MgGaTiO4 (space group P4122, tetragonal); r2SCAN+U; d ln μ/d ln V of the magnetic moment μ: 0.25; bulk modulus under hydrostatic loading: 188 GPa
pentlandite Co8FeS8; r2SCAN meta-GGA; d ln μ/d ln V of the magnetic moment μ: 9.97; bulk modulus under hydrostatic loading: 145 GPa
Y3Ni8Ir (space group R-3m, rhombohedral); r2SCAN meta-GGA; d ln μ/d ln V of the magnetic moment μ: 2.58; bulk modulus under hydrostatic loading: 153 GPa
La2NiAuN (space group P4/mmm); r2SCAN meta-GGA; d ln μ/d ln V of the magnetic moment μ: 2.38; bulk modulus under hydrostatic loading: 101 GPa
CoNiPt2 (space group Pmmm); r2SCAN meta-GGA; d ln μ/d ln V of the magnetic moment μ: 0.44; bulk modulus under hydrostatic loading: 213 GPa
Mn2RhS6 (space group C2/m, monoclinic); r2SCAN+rVV10; d ln μ/d ln V of the magnetic moment μ: 0.65; bulk modulus under hydrostatic loading: 37.8 GPa
Mg4MnAu5 (space group P4/mmm, tetragonal); r2SCAN meta-GGA; d ln μ/d ln V of the magnetic moment μ: 0.23; bulk modulus under hydrostatic loading: 96.9 GPa
TiNb3S6 (space group P6322, hexagonal); r2SCAN meta-GGA; d ln μ/d ln V of the magnetic moment μ: 0.70; bulk modulus under hydrostatic loading: 95.5 GPa
Ba5Ti4MoO15 (space group Cmmm, orthorhombic); r2SCAN+U; d ln μ/d ln V of the magnetic moment μ: 0.55; bulk modulus under hydrostatic loading: 179 GPa
Fe5Ni (space group Cmmm, orthorhombic); r2SCAN meta-GGA; d ln μ/d ln V of the magnetic moment μ: 0.49; bulk modulus under hydrostatic loading: 182 GPa
NiPd3 (space group Pnnm, orthorhombic); r2SCAN meta-GGA; d ln μ/d ln V of the magnetic moment μ: 0.08; bulk modulus under hydrostatic loading: 178 GPa
V2Cr2C3 (space group C2/m, monoclinic); r2SCAN meta-GGA; d ln μ/d ln V of the magnetic moment μ: 2.33; bulk modulus under hydrostatic loading: 197 GPa
Y2MnAlC (space group P4/mmm, tetragonal); r2SCAN meta-GGA; d ln μ/d ln V of the magnetic moment μ: 0.74; bulk modulus under hydrostatic loading: 86.9 GPa
Ti5Nb2Au (space group I4/mmm); r2SCAN meta-GGA; d ln μ/d ln V of the magnetic moment μ: 3.21; bulk modulus under hydrostatic loading: 135 GPa
AlV2Se4 (space group Fd-3m); r2SCAN meta-GGA; d ln μ/d ln V of the magnetic moment μ: 0.32; bulk modulus under hydrostatic loading: 80.3 GPa
Ca6Pt2In (space group Immm, orthorhombic); r2SCAN meta-GGA; d ln μ/d ln V of the magnetic moment μ: -0.69; bulk modulus under hydrostatic loading: 37.8 GPa
Ni6AgAl (space group P4/mmm, tetragonal); r2SCAN meta-GGA; d ln μ/d ln V of the magnetic moment μ: 1.10; bulk modulus under hydrostatic loading: 188 GPa
SrLa4Co2 (space group P-1, triclinic); r2SCAN meta-GGA; d ln μ/d ln V of the magnetic moment μ: 5.09; bulk modulus under hydrostatic loading: 16.1 GPa
Ru-1212 (Sr2GdCu2RuO8) (space group P4/mbm, tetragonal); r2SCAN meta-GGA; d ln μ/d ln V of the magnetic moment μ: 0.10; bulk modulus under hydrostatic loading: 145 GPa [experiment: Sr2GdCu2RuO8 (tetragonal Gd-1212, P4/mmm): bulk modulus 147 GPa (powder, 298 K, Birch-Murnaghan fit to 32 GPa, B0' = 8.5, synchrotron XRD)]
Co2O(PO4) (space group I41/amd, tetragonal); r2SCAN+U; d ln μ/d ln V of the magnetic moment μ: 0.33; bulk modulus under hydrostatic loading: 160 GPa
TiNi5Al4 (space group P4/mmm, tetragonal); r2SCAN meta-GGA; d ln μ/d ln V of the magnetic moment μ: 2.36; bulk modulus under hydrostatic loading: 174 GPa
BaPd3Rh4O12 (space group Im-3, cubic); r2SCAN meta-GGA; d ln μ/d ln V of the magnetic moment μ: 1.19; bulk modulus under hydrostatic loading: 225 GPa
Sc3Co2Zn (space group P4/mmm); r2SCAN meta-GGA; d ln μ/d ln V of the magnetic moment μ: 1.53; bulk modulus under hydrostatic loading: 90.4 GPa
MnFeZn6 (space group P4/mmm, tetragonal); r2SCAN meta-GGA; d ln μ/d ln V of the magnetic moment μ: 0.72; bulk modulus under hydrostatic loading: 107 GPa
Ti4Pt5Zn (space group P4/mmm, tetragonal); r2SCAN meta-GGA; d ln μ/d ln V of the magnetic moment μ: 0.59; bulk modulus under hydrostatic loading: 206 GPa
Sc3MgO (space group Pm, monoclinic); r2SCAN meta-GGA; d ln μ/d ln V of the magnetic moment μ: 4.26; bulk modulus under hydrostatic loading: 62.2 GPa
Ni3AgO (space group Pm-3m, cubic); r2SCAN meta-GGA; d ln μ/d ln V of the magnetic moment μ: 4.60; bulk modulus under hydrostatic loading: 155 GPa
MnCo4Ga3 (space group R-3m, rhombohedral); r2SCAN meta-GGA; d ln μ/d ln V of the magnetic moment μ: 1.56; bulk modulus under hydrostatic loading: 166 GPa
CaFePdGe2 (space group I-4m2, tetragonal); r2SCAN meta-GGA; d ln μ/d ln V of the magnetic moment μ: 0.60; bulk modulus under hydrostatic loading: 90.3 GPa
FePd2Cu (space group I4/mmm, tetragonal); r2SCAN meta-GGA; d ln μ/d ln V of the magnetic moment μ: 0.15; bulk modulus under hydrostatic loading: 180 GPa
Sr5Al2Bi (space group I4/mcm); r2SCAN meta-GGA; d ln μ/d ln V of the magnetic moment μ: -0.02; bulk modulus under hydrostatic loading: 25.6 GPa
MgFe3C (space group R-3m, rhombohedral); r2SCAN meta-GGA; d ln μ/d ln V of the magnetic moment μ: 0.86; bulk modulus under hydrostatic loading: 139 GPa